DFT results

AlO<sub>4</sub>W (space group #12), +3% biaxial (100) strain at constant perpendicular cell length | GLLB-SC (remark: doubtful) | harmonic mean of the directional hole effective masses: 7.323 m0
CrF<sub>4</sub>Pb (space group #12) | LAK | harmonic mean of the directional hole effective masses: 4.232 m0 | largest single-site spin moment (m<sub>max</sub>): 3.702 μB
Mg<sub>4</sub>S<sub>5</sub>Zn (space group #160), ε_[11-20] = +1.5%, uniaxial | GGA-PBEsol | harmonic mean of the directional hole effective masses: 0.646 m0 | strain-induced change in total energy: 0.840 meV/atom | uniaxial normal stress (compression negative): 0.834 GPa
rhombohedral sulphur (space group #148), (0001) biaxial strain, ε = +1.5% | LDA | harmonic mean of the directional hole effective masses: 1.855 m0 | strain-induced change in total energy: 1.373 meV/atom | average in-plane stress (σ<sub>xx</sub> + σ<sub>yy</sub>)/2 (tensile > 0): 0.778 GPa
C<sub>9</sub>H<sub>8</sub>BrNTe (space group #2) | LDA | harmonic mean of the directional hole effective masses: 2.643 m0
LaNi2TaO6 (space group R3) | GGA-PBEsol | harmonic mean of the directional hole effective masses: 2.589 m0 | G<sub>VRH</sub>: 54.02 GPa | modulus of elasticity (Hill average): 143.9 GPa | second-order elastic constant C<sub>11</sub>: 234.2 GPa | second-order elastic constant C<sub>12</sub>: 124.0 GPa
C<sub>4</sub>H<sub>20</sub>Cl<sub>6</sub>Ir<sub>2</sub>O<sub>6</sub> (space group #2), (001) biaxial strain, ε = +0.8% | r2SCAN+D3(BJ)-ATM (remark: doubtful) | harmonic mean of the directional hole effective masses: 7.531 m0
La<sub>2</sub>MgO<sub>6</sub>Si (space group #148), (0001) biaxial strain, ε = -3.6% | r²SCAN (remark: doubtful) | harmonic mean of the directional hole effective masses: 1.340 m0
C<sub>6</sub>N<sub>6</sub>Na<sub>2</sub>Pt (space group #162), (0001) biaxial strain, ε = +1% | r²SCAN (remark: doubtful) | harmonic mean of the directional hole effective masses: 3.127 m0
LiLuO<sub>2</sub> (space group #141) | r²SCAN | harmonic mean of the directional hole effective masses: 0.942 m0
Mg2PbSnSe4 (space group P2/m) | r²SCAN | harmonic mean of the directional hole effective masses: 0.269 m0
S<sub>3</sub>Se<sub>4</sub>Zn<sub>7</sub> (space group #44), (001) biaxial strain, ε = +0.5% | r²SCAN | harmonic mean of the directional hole effective masses: 0.372 m0 | strain-induced change in total energy: 0.257 meV/atom | average in-plane stress (σ<sub>xx</sub> + σ<sub>yy</sub>)/2 (tensile > 0): 0.435 GPa
C19Cr2Fe3O19Sb2 (space group P-1), -3% uniaxial strain along [010] | rVV10 (remark: doubtful: the cell isn't fully relaxed) | harmonic mean of the directional hole effective masses: 3.900 m0 | strain-induced change in total energy: 0.973 meV/atom | uniaxial normal stress (compression negative): -0.753 GPa
Cd3PbS2Te2 (space group R3m) | r²SCAN | harmonic mean of the directional hole effective masses: 0.352 m0
Ge2H6O2Te (space group Cmcm) | PBEsol+D3(BJ) (remark: doubtful) | harmonic mean of the directional hole effective masses: 2.621 m0
Cu<sub>2</sub>S<sub>2</sub>Se<sub>2</sub>SiZn (space group #42), 8 GPa | r²SCAN | harmonic mean of the directional hole effective masses: 0.473 m0
Cu<sub>4</sub>GeMg<sub>2</sub>S<sub>6</sub>Se<sub>2</sub>Si (space group #8), 10 GPa | OFR2 | harmonic mean of the directional hole effective masses: 0.581 m0
Cl<sub>2</sub>GaI<sub>2</sub>Y (space group #2), +2% biaxial (001) strain at constant perpendicular cell length | r²SCAN | harmonic mean of the directional hole effective masses: 0.796 m0
BiO<sub>2</sub>SeY (space group #63), (100) biaxial strain, ε = -1.2% | r²SCAN | harmonic mean of the directional hole effective masses: 0.636 m0 | strain-induced change in total energy: 2.855 meV/atom | average in-plane stress (σ<sub>xx</sub> + σ<sub>yy</sub>)/2 (tensile > 0): -2.157 GPa
FeLa<sub>2</sub>LiO<sub>6</sub> (space group #148), ε_[0001] = +0.75%, uniaxial | HISS (remark: not the ground state) | harmonic mean of the directional hole effective masses: 1.492 m0 | largest single-site spin moment (m<sub>max</sub>): 2.822 μB
KSbSeTe (space group #160) | GGA-PBEsol | harmonic mean of the directional hole effective masses: 1.103 m0
Pt<sub>2</sub>Se<sub>6</sub>Sn (space group #12) | rev-vdW-DF2 (remark: doubtful: the gap is so narrow that the bands may be inverted) | harmonic mean of the directional hole effective masses: 0.349 m0
SiC (space group P3m1) | LDA | harmonic mean of the directional hole effective masses: 0.585 m0 [measured: SiC (alpha, wurtzite, P63mc): hole mass = 1 m_e (300 K)]
fcc argon (space group #225), (111) biaxial strain, ε = +0.8% | SCAN+rVV10 (remark: doubtful) | harmonic mean of the directional hole effective masses: 2.382 m0